Computed values

tetragonal intermetallic Ti$_{5}$FeZn$_{4}$ (P4/mmm) | SevenNet-l3i5 (machine-learned potential) (remark: doubtful: it relaxed to a cell whose proportions differ from the given one's by over 8%; without LO-TO splitting) | highest optical phonon frequency at Γ: 269 1/cm
monoclinic SrCF (C2/m), -4.5% biaxial strain in the (001) plane, other dimensions held | DFT (LDA) | theoretical direct gap E$_{g}$,dir: 3.502 eV
GeS (F-43m) | r2SCAN+rVV10 | crystallographic density D$_{x}$: 3.194 g/cm³ | nearest-neighbor distance averaged over all atoms: 2.605 angstrom | lattice constant a: 6.016 angstrom | shortest Ge–X distance (X any atom): 2.605 angstrom; vs expt.: GeS (amorphous): density = 3.31 g/cm³ (red-brown form, specific gravity)
hexagonal BCl$_{3}$ (P6$_{3}$/m), at 8 GPa | rev-vdW-DF2 | Hill shear modulus: 24.17 GPa | Young's modulus (Voigt–Reuss–Hill average): 62.47 GPa | C$_{11}$: 101.5 GPa | C$_{12}$: 30.50 GPa | C$_{13}$: 27.79 GPa